Computed values

When Bi1 Cu3 S4 Sn1 (P1) is calculated with r²SCAN+rVV10, the formation energy is -0.36 eV atom⁻¹. We ran r²SCAN on Al2 C1 (P6₃/mmc) (spin-restricted) and found that its formation energy is -0.07 eV atom⁻¹. When a Cr1 F7 O2 Tc2(203) slab (C2/c) is calculated with r²SCAN+U (remark: may be polar), the surface energy per unit area is 1.04 J/m². When Ba2 O3 Zr1 (Immm) is calculated with r²SCAN, the elastic shear modulus is 44 GPa and the elastic modulus is 113 GPa. We ran r²SCAN on ReFePt2 (I4/mmm) and found that its mass per unit volume is 18.44 g cm⁻³, its decomposition energy (negative if stable) is 235 meV per atom, its crystal binding energy relative to isolated atoms is 5.96 eV atom⁻¹ and its electronic DOS g(E_F) is 0.83 per eV per atom. We ran r²SCAN on Bi1 Co5 Ti1 (P6₃mc) and found that its net magnetization is 1.00 μB/atom. We ran r²SCAN on As4 Ca3 Fe2 Pd2 (C2/m) and found that its mass per unit volume is 5.78 g cm⁻³, its decomposition energy (negative if stable) is 20 meV per atom, its crystal binding energy relative to isolated atoms is 4.04 eV atom⁻¹ and its electronic DOS g(E_F) is 0.24 per eV per atom. We ran r²SCAN on NaAgFe2S4 (I-4) and found that its volume is 21.7 Å³/atom. We ran r²SCAN on Mn2 N2 Ra1 (I4/m) and found that its largest local moment is 2.58 μB, its magnetisation μ_0M is 0.00 T, its magnitude of the spin polarization at the Fermi level is 0.00 % and its magnetic energy difference ΔE = E_other − E_FM (lowest-energy other order) is -283 meV per magnetic atom. We ran the Bethe-Salpeter equation (on r²SCAN's bands) on S6 Sc1 Tm3 (Ia3̄) (gap: HSE06) and found that its BSE binding energy of the lowest singlet exciton is 0.156 eV and its offset above S_1 of the lowest singlet exciton that is not optically dark is 156 meV. We ran HSE06 on Ir1 Mg3 O6 (P3̄1c) and found that its calculated E_g is 1.59 eV. When Co2 Rh1 (I4/mmm) is calculated with r²SCAN, the mass per unit volume is 10.00 g cm⁻³, the decomposition energy (negative if stable) is 9 meV per atom, the crystal binding energy relative to isolated atoms is 4.98 eV atom⁻¹ and the electronic DOS g(E_F) is 0.82 per eV per atom. When cubic Laves phase YCo₂ is calculated with r²SCAN, the largest local moment is 1.47 μB, the magnetisation μ_0M is 0.50 T, the magnitude of the spin polarization at the Fermi level is 75 % and the magnetic energy difference ΔE = E_other − E_FM (lowest-energy other order) is 35 meV per magnetic atom. In experiments on YCo2 (amorphous), the saturation moment per atom is 1.07 μB (per Co atom, extrapolated to 0 K). We ran r²SCAN on Rh3Te8 (R-3) and found that its energy released in the reaction with solid sulfur is 0.14 eV per S atom. When Mn1 Ru1 Si1 (P6̄2m) is calculated with r²SCAN, the volume is 13.4 Å³/atom. When Na7 O6 V1 (Pna2₁) is calculated with r²SCAN, the formation energy is -1.88 eV atom⁻¹.